Calculated properties

r2SCAN gives Ge2 O1 Si6 Y1 [R-3m, #166] a density of 3.54 g/cm³, an energy above competing phases of 6 meV/atom and a cohesive energy of 4.98 eV/atom. r²SCAN, with independent particles predicts that O3 Sr1 Tc1 [Pm-3m, #221] (gap: own, wavelength: 365, period: 100, width: 30, height: 150) has a film's refractive index n at 365 nm of 1.98 and a film's extinction coefficient k at 365 nm of 0.36. r²SCAN+rVV10 predicts that MgGeN2 [P-4m2] has a formation energy of -0.70 eV per atom. r2SCAN gives an Al1 Li2 S4 Sc1(100) slab [C2, #5] a surface energy of 0.51 J/m². HSE06 predicts that LiTaN2 [I-42d] has a calculated least direct gap of 3.50 eV. r2SCAN predicts that the (010) surface of Bi8Zr3Ti5O28 [P1] has a surface energy of 0.78 J/m². r2SCAN predicts that Pb2 Tl1 [P-3m1, #164] has a formation energy of -0.01 eV per atom. r2SCAN gives Al2 Co1 Ir1 Ru2 Ti2 [R3m, #160] a density of 9.30 g/cm³, an energy above competing phases of 7 meV/atom and a cohesive energy of 6.03 eV/atom. r2SCAN gives Al1 O4 Sb1 [Cmm2, #35] a net magnetic moment of 0.00 μB per atom. HSE06 gives RbTiO(NO3)3 [P21] a calculated least direct gap of 4.17 eV and a calculated band gap with spin-orbit coupling of 4.17 eV. r2SCAN gives a Bi2 Cs3 Nb1 O12 V2(010) slab [C2/c, #15] a surface energy of 0.26 J/m². r2SCAN predicts that Ac1 Nb1 O6 Zr1 [P-31c, #163] has a density of 6.21 g/cm³, an energy above competing phases of 52 meV/atom and a cohesive energy of 7.11 eV/atom.